First-principles data

Formula	Symmetry	Case	Functional	Remark	Result	expt.
AlMn	Pm-3m	-	PBE	not the ground state	mass density 5.142 g cm⁻³; average nearest-neighbor distance ⟨dNN⟩ 2.580 angstrom; a-axis length 2.980 angstrom; ⟨dNN⟩ (Al site, 8-fold coordination) 2.580 angstrom	a = 2.98 Å (CsCl type); AlMn (τ (L1_0), P4/mmm): density = 5.2 g/cm³
GaScSe2Te	R3m	-	PBE+D3(BJ)	-	formation energy per atom -0.9 eV/atom	-
Li2GeMoO6	R-3	-	rSCAN	doubtful	CBM effective mass 1.60 m0	-
hcp Pt	P63/mmc	-	PET-OMat-S (machine-learned potential)	-	second-order elastic constant C44 25.54 GPa; Poisson's ratio (Hill) 0.443; polycrystalline longitudinal elastic wave velocity vl 3.727 km/s; polycrystalline transverse sound velocity 1.190 km/s; Debye temperature from elastic constants 161.0 K	Pt (Fm-3m): Poisson's ratio = 0.38 (293 K), transverse speed of sound = 1730 m/s (293 K), Debye temperature = 230 K (approximate value); Pt (phase not stated): longitudinal speed of sound = 3960 m/s, or 3.96 km/s (from measured elastic properties)
Cd2SnSe3	P-3m1	-	PBEsol	-	bulk modulus K 68 GPa	-
Ge2Sn3Si3	R3m	at 0.5 GPa	MACE-MPA-0 (machine-learned potential)	-	V/N 26 Å³/atom	-
2H-SiGe	-	-	r²SCAN	doubtful: it includes the strain energy of another functional's geometry	formation energy per atom 0.0 eV/atom	-
TaScCa2O6	Pmm2	-	MACE-MPA-0 (machine-learned potential)	-	formation energy per atom -3.2 eV/atom	-